## Ca3Ce2PaP6 (C2/m)
r2SCAN meta-GGA results
sizes of spin moments (with spin-orbit coupling, Ce): 0.55 μB
net spin moment (with spin-orbit coupling): 0.97 μB per formula unit

## Ti5MnPt6 (Immm)
r2SCAN meta-GGA results
sizes of spin moments (with spin-orbit coupling, Mn): 3.89 μB
net spin moment (with spin-orbit coupling): 0.60 μB per formula unit